Calculated properties

In3Ga2Al2As7 (space group R3m) by MACE-MPA-0 (machine-learned potential) => G_VRH 24.63 GPa, polycrystalline Young's modulus (Hill) 64.74 GPa, single-crystal elastic constant C11 98.88 GPa, single-crystal elastic constant C12 40.74 GPa, single-crystal elastic constant C13 32.99 GPa, single-crystal elastic constant C33 111.3 GPa
TaLuO₄ (space group No. 13) by GGA-PBE => formation energy from the elements -3.2 eV/atom